Computed values

formula  symmetry  system  method  computed E_gap [eV]  experiment
ZrTiSnSe6  -  sheet, +2.4% biaxial strain in its plane  LAK  0.85  -
Mg6S3Te2Se  P31m, trigonal  -  revPBE+D3  2.29  -
ordered LiBr0.75Cl0.25  Pm-3m, cubic  -  GW (G₀W₀@PBE)  7.43  -
ScTaPd2Si2  R3m, rhombohedral  -  PBEsol  0.63  -
ordered Ga0.75Al0.25N  P-43m, cubic  under biaxial strain of +0.8% in the (001) plane  HSE06@PBE  3.54  Ga0.75Al0.25N (alloy): optical gap = 4.2 eV (film, nanostructure, 10 K, approximate absorption edge, waveguide layer in GaN quantum dot heterostructure, photoluminescence excitation)
KZnLaH6  P3m1, trigonal  -  PBE  1.43  -
rock-salt AgF  -  -  LDA (VWN)  0.00  band gap = 2.8 eV
Cs3RbClI3  R-3m, rhombohedral  under biaxial strain of -1% in the (10-10) plane  HSE06@PBE  4.71  -